## c-Si, point defect Ca(i), charge +1, spin 1/2, about C3v symmetry, nucleus: Ca with 10 Si at 2.55 to 2.83 Å, part of the defect and with the most spin
DD-PBE0 on HSE06 geometries results
remark: probably depends on the cell's size
quadrupole coupling eQVzz/h of ⁴³Ca: 0.34 MHz
net spin on the atom (in its Voronoi cell): 0.067 electrons

## bixbyite In2O3 [Ia-3], Ca on In's site, charge +1, spin 1, on the In site with 6 O at a mean 2.18 Å, about Ci symmetry, nucleus: Ca with 6 O at 2.28 to 2.37 Å, part of the defect, 2.37 Å from the atom with the most spin
hybrid DFT (HSE06) results
remark: a lower, rearranged state exists
quadrupole coupling eQVzz/h of ⁴³Ca: -4.75 MHz
field-gradient asymmetry η: 0.54
net spin on the atom (in its Voronoi cell): -0.006 electrons
net s spin on the atom (in its PAW sphere): -0.002 electrons
net d spin on the atom (in its PAW sphere): -0.004 electrons